Calculated properties

Within HSE06 hybrid DFT, a C atom (bonded to 1 C at 1.60 Å and 3 Si at 1.88 to 1.92 Å; 1.2 Å from the defect's centre; 1.3 Å into the 4H-SiC from the interface at the Si face (0001) of 4H-SiC) at a regular C-C bond with added H (charge -1; 0.5 Å into the 4H-SiC from the interface at the Si face (0001) of 4H-SiC) in a stack of model 4 of a 4H-SiC slab with SiO₂-covered polar surfaces (remark: one small model of the interface; the named bond stays whole, and another breaks) is found to have an intrinsic-atomic-orbital (IAO) charge of C (ground state) of -0.81 e.